compound	case	functional	remark	Arrhenius activation energy of molecular desorption (250 °C) [eV]	log10 of the prefactor of molecular desorption in s⁻¹ (250 °C)	log10 of the rate constant of molecular desorption in s⁻¹ (150 °C)	log10 of the rate constant of molecular desorption in s⁻¹ (250 °C)	log10 of the rate constant of molecular desorption in s⁻¹ (350 °C)
methylated amorphous SiO2 with 2.8 Si-CH3/nm² and 1.4 OH/nm² (model of SiOCH)	bis(ethylcyclopentadienyl)ruthenium adsorbed on a full inhibitor layer of octylphosphonic acid (bound by OctPO3H2 + OH* → PC8H18O3* + H2O; 0.7 per nm²), 1.45 nm² of surface per supercell	transition-state theory on r2SCAN+rVV10	not checked against measurements; one patch of a glass that a learned potential made; the slab may have a lower form; with estimated vibrations	0.78	18.2	8.9	10.7	11.9